Computed values

Task: estimate the HSE06 with spin-orbit coupling result for beta′-Mg₉Si₅.
Answer: Eg,dir − Eg (HSE06+SOC) 0.30 eV and decrease in the HSE06 bandgap on including SOC 0.00 eV

Q: What does r²SCAN give for Sc6SeS3 (P21/m)?
A: The V/N is 19.6 Å³/atom.